First-principles data

Q: What does r2SCAN+D3(BJ) give for Hf1 S4 Zr1 [No. 2]?
A: The energy difference ΔE with respect to the C2/m arrangement having 33% dissimilar-atom pairs is 0.224 meV per atom.

Task: estimate the SCAN result for Hf1 Mo2 N3 [No. 12] (C2/m configuration, 50% heteroatomic pairs) (remark: doubtful: it includes the strain energy of another functional's geometry).
Answer: energy difference ΔE with respect to the C2/m arrangement having 33% dissimilar-atom pairs -41.00 meV per atom

Task: estimate the MS2 result for C3 Hf8 N3 [No. 8] (Cm configuration, 50% heteroatomic pairs) (remark: doubtful: it includes the strain energy of another functional's geometry).
Answer: energy difference ΔE with respect to the C2/m arrangement having 33% dissimilar-atom pairs -8.180 meV per atom